{"compound": "Al2SnN", "space_group": "P63/mmc", "system": "on the lattice of Sc2SnN", "method": "r2SCAN meta-GGA", "mean distance to the nearest neighbour [Å]": 2.446, "mean distance from the Al site to its 3 nearest neighbours [Å]": 2.232}
{"compound": "AlB2-type ZrB2", "space_group": "P6/mmm", "system": "-3% uniaxial strain along [1-100], other dimensions held", "method": "r2SCAN meta-GGA", "mean distance to the nearest neighbour [Å]": 2.018, "shortest distance from B to its first shell of neighbours [Å]": 1.771, "longest distance from B to its first shell of neighbours [Å]": 1.816}
{"compound": "CdGeS2", "space_group": "P4/mmm, #123", "system": "using the MgGeS2 cell parameters", "method": "r2SCAN meta-GGA", "mean distance to the nearest neighbour [Å]": 2.642, "mean distance from the Cd site to its 6 nearest neighbours [Å]": 2.648}
{"compound": "CsKMoOF5", "space_group": "Imm2, #44", "system": "(010)-plane biaxial strain: +2%, cell clamped out of plane", "method": "HSE06 hybrid DFT", "mean distance to the nearest neighbour [Å]": 2.131, "shortest distance from Cs to its first shell of neighbours [Å]": 3.155, "longest distance from Cs to its first shell of neighbours [Å]": 3.442}
{"compound": "LaGa3", "space_group": "I4/mmm, #139", "system": "using the YGa3 cell parameters", "method": "r2SCAN meta-GGA", "mean distance to the nearest neighbour [Å]": 2.737, "mean distance from the La site to its 12 nearest neighbours [Å]": 3.159}
{"compound": "Zn2OCl2", "space_group": "Fddd, #70", "system": "+1.5% strain along the [001] axis, no transverse cell relaxation", "method": "HSE06 hybrid DFT", "mean distance to the nearest neighbour [Å]": 2.181, "shortest distance from Cl to its first shell of neighbours [Å]": 2.442, "longest distance from Cl to its first shell of neighbours [Å]": 2.442}
{"compound": "wolframite InTaO4", "space_group": "P2/c", "system": "-3% uniaxial strain along [100], other dimensions held", "method": "DFT (PBEsol)", "mean distance to the nearest neighbour [Å]": 1.955, "shortest distance from In to its first shell of neighbours [Å]": 2.105, "longest distance from In to its first shell of neighbours [Å]": 2.195}
{"compound": "PbZn3SSe3", "space_group": "P3m1", "system": "on the lattice of PbCd3SSe3", "method": "HSE06 hybrid DFT", "mean distance to the nearest neighbour [Å]": 2.636, "mean distance from the Zn site to its 4 nearest neighbours [Å]": 2.603}